Rh₃PtIn₄ (I4/mmm) / r2SCAN meta-GGA (remark: elastically unstable) / density: 11.9 g/cm³
Ca₂FeO₄ (Cmce) / r2SCAN+U / density: 3.98 g/cm³
Cu4SnS4 (Pnma) / r2SCAN meta-GGA / density: 5.06 g/cm³ [lab value: density = 4.86 g/cm³]
Ag₂V₃SeS₆ (Amm2) / r2SCAN meta-GGA / density: 5.01 g/cm³
VOF (Pmn21) / r2SCAN+U / density: 4.33 g/cm³ [lab value: VOF (rutile, P42/mnm): density = 4.41 g/cm³ (X-ray density, X-ray cell)]
MgCrPt6 (P4/mmm) / r2SCAN meta-GGA / density: 17.3 g/cm³
BiFeTaO6 (P42nm) / r2SCAN+U / density: 8.06 g/cm³
ScZr₂Co₉ (R-3m) / r2SCAN meta-GGA / density: 7.85 g/cm³
YNbO4 (C2/m) / r2SCAN meta-GGA / density: 4.45 g/cm³ [lab value: YNbO4 (C2/c): density = 5.52 g/cm³]
UFeAl (Amm2) / r2SCAN meta-GGA / density: 10.2 g/cm³
MgInSn2 (P4/mmm) / r2SCAN meta-GGA (remark: elastically unstable) / density: 6.23 g/cm³
Ca₂RuO₄ (Cmce) / r2SCAN meta-GGA / density: 4.68 g/cm³